Compound, System, Theory, Remark, ECN of cation layer 1 from the higher-vacuum-level face, ECN of cation layer 2 from the higher-vacuum-level face, ECN of cation layer 3 from the higher-vacuum-level face, ECN of cation layer 4 from the higher-vacuum-level face, ECN of cation layer 5 from the higher-vacuum-level face, ECN of cation layer 6 from the higher-vacuum-level face
Pca2_1 ZrO2 (100) slab in vacuum (6 cation layers), "c as the polar axis, uptake of 3 H2O per surface in a 26 Å² cell", r²SCAN+rVV10, not checked against measurements; some molecules are loosely bound and turn easily; sensitive to the arrangement of H, 6.8, 6.8, 6.8, 6.8, 6.8, 6.8